Calculations on GaCl3 adsorbed on a full inhibitor layer of (dimethylamino)trimethylsilane (bound by SiMe3(NMe2) + H* → SiC3H9* + C2H7N; 2.7 per nm²), less one molecule per cell, on amorphous Al₂O₃ surface bearing 7.2 OH groups per nm² (surface cell area 1.11 nm²) with r²SCAN+rVV10 (remark: one patch of a glass that a learned potential made; the slab has a lower form) yield a shortest Cl–H distance between the molecule and the surface (Cl in the molecule, H in the surface) of 2.18 Å, a shortest Ga–O distance between the molecule and the surface (Ga in the molecule, O in the surface) of 1.91 Å, a Ga height of the precursor above the pristine layer's top heavy atom of -1.7 Å and a net Bader charge on the adsorbed molecule of -0.10 e.